tetragonal SnWV (110) surface [I4/mmm, #139], 4.5-Å-thick slab; DFT (PBEsol); surface energy γ 2.0 J/m^2
tetragonal CoSc4 (101) surface [I4/m, #87], 8.9-Å-thick slab; DFT-LDA (remark: doubtful: it includes the strain energy of another functional's geometry); surface energy γ 1.7 J/m^2
Ir3Pt [I4/mmm], (100) surface, 7.7 Å film; r2SCAN meta-GGA; surface energy γ 2.9 J/m^2
orthorhombic CoHfSi3 (100) surface [Cmmm, #65], 7.6-Å-thick slab; r2SCAN meta-GGA; surface energy γ 1.9 J/m^2
MgGa5 [C2/m], (110) surface, 3.7 Å film; HSE06 hybrid DFT (remark: doubtful: it includes the strain energy of another functional's geometry); surface energy γ 0.7 J/m^2
Ca2Ag6Zn [P-3m1], (10-10) surface, 10.1 Å film; PET-MAD-S 1.6 (machine-learned potential); surface energy γ 0.8 J/m^2
monoclinic H2V2O5 (100) surface [C2/m, #12], 6.0-Å-thick slab; r2SCAN+D3(BJ); surface energy γ 0.6 J/m^2
orthorhombic BaBF5 (100) surface [Pmn21, #31], 12.4-Å-thick slab; r2SCAN meta-GGA; surface energy γ 0.4 J/m^2
cubic FeMoV2 (110) surface [Fm-3m, #225], 4.1-Å-thick slab; DFT (PBEsol); surface energy γ 3.0 J/m^2
monoclinic MgSbSe2I (010) surface [C2/m, #12], 8.1-Å-thick slab; MACE-MPA-0 (machine-learned potential); surface energy γ 0.3 J/m^2
tetragonal NbK2FrO4 (100) surface [I-42m, #121], 16.2-Å-thick slab; DFT-LDA (remark: doubtful: it includes the strain energy of another functional's geometry); surface energy γ 0.4 J/m^2
orthorhombic InZnNO (100) surface [Pca21, #29], 8.8-Å-thick slab; r2SCAN+D3(BJ)-ATM; surface energy γ 1.4 J/m^2
cubic GaAgScLa (110) surface [F-43m, #216], 10.1-Å-thick slab; DFT (PBEsol); surface energy γ 1.0 J/m^2
orthorhombic PtSnO4 (100) surface [Cmmm, #65], 9.8-Å-thick slab; HSEsol (remark: doubtful: it includes the strain energy of another functional's geometry); surface energy γ 2.0 J/m^2
trigonal SnPbMgS3 (11-20) surface [P3m1, #156], 7.9-Å-thick slab; SCAN+rVV10 (remark: doubtful: it includes the strain energy of another functional's geometry); surface energy γ 0.3 J/m^2
hexagonal ZnPtSr (11-20) surface [P63/mmc, #194], 4.3-Å-thick slab; DFT (PBEsol); surface energy γ 0.9 J/m^2